r2SCAN with spin–orbit coupling predicts that ordered Hg0.5Zn0.5S (space group Pmn21, orthorhombic) has a valence spin splitting of 6 meV, a valence spin splitting coefficient α of 0.28 eV Å, a conduction spin splitting of 0.00 meV and a conduction spin splitting coefficient α of 0.05 eV Å.

r2SCAN with spin–orbit coupling gives CPO2NF2 (space group I-4, tetragonal) a valence spin splitting of 0.00 meV and a conduction spin splitting of 0.00 meV.

r2SCAN with spin–orbit coupling predicts that Tl2SrCr2O8 (space group R-3m, rhombohedral) has a valence spin splitting of 0.00 meV, a valence spin splitting coefficient α of 0.00 eV Å, a conduction spin splitting of 0.00 meV and a conduction spin splitting coefficient α of 0.00 eV Å.

r2SCAN with spin–orbit coupling predicts that LiSr2PaS5 (space group Cmc21) has a valence spin splitting of 0.00 meV, a valence spin splitting coefficient α of 0.06 eV Å and a conduction spin splitting of 3 meV.